First-principles data

r²SCAN+rVV10 on rev-vdW-DF2 geometries run on pristine (0001) facet of Ru, ordered monolayer of the thiol C2H6S (R-SH → RS* + ½ H2, R = ethyl) (remark: not checked against measurements; a small difference, which magnifies errors) finished: ΔE per added molecule (3.97 → 4.54 molecules/nm², ΔE < 0 favorable) = -2.6 eV, ΔE per added molecule (4.54 → 5.29 molecules/nm², ΔE < 0 favorable) = -2.0 eV
optB88-vdW on rev-vdW-DF2 geometries run on (-111) face of bare monoclinic HfO2, ordered monolayer of the thiol C11H22S (R-SH → RS* + H*, R = undec-10-enyl, H* on a surface anion) (remark: not checked against measurements; a small difference, which magnifies errors; at one density or more, protons moved, so the layer isn't quite the equation's product) finished: ΔE per added molecule (2.29 → 4.58 molecules/nm², ΔE < 0 favorable) = -1.9 eV
optB88-vdW//r²SCAN+rVV10 run on amorphous SiO2 with a surface F density of 4.1 nm⁻², inhibitor layer of aniline (bound by aniline + F* → C6H6N* + HF), surface cell area 1.45 nm² (remark: r2SCAN+rVV10 missed its lab check on layers' densities and losses; one patch of a glass that a learned potential made; the slab has a lower form; this layer may not form) finished: incremental reaction energy per molecule from 0 to 0.7 molecules per nm² = 0.48 eV, incremental reaction energy per molecule from 0.7 to 1.4 molecules per nm² = 0.14 eV, incremental reaction energy per molecule from 1.4 to 2.1 molecules per nm² = 0.31 eV, incremental reaction energy per molecule from 2.1 to 2.8 molecules per nm² = 0.41 eV
RPBE//r²SCAN+rVV10 run on clean (110) surface of tungsten, inhibitor layer of imidazole (bound by imidazole → C3H3N2* + ½ H2), surface cell area 1.48 nm² (remark: r2SCAN+rVV10 missed its lab check on layers' densities and losses) finished: incremental reaction energy per molecule from 4 to 4.7 molecules per nm² = 0.17 eV, incremental reaction energy per molecule from 4.7 to 5.4 molecules per nm² = 0.75 eV, incremental reaction energy per molecule from 5.4 to 6.1 molecules per nm² = 1.00 eV, incremental reaction energy per molecule from 6.1 to 6.7 molecules per nm² = 3.15 eV